rev-vdW-DF2 run on CH2OH adsorbed on Rh(111) precovered with 6.0 CO per nm², 1.01 nm² cell finished: shortest bond from adsorbate C to surface Rh = 2.09 Å, shortest bond from adsorbate O to surface Rh = 2.20 Å, C-H bond length within the adsorbate = 1.10 Å, C-O bond length within the adsorbate = 1.45 Å, O-H bond length within the adsorbate = 0.99 Å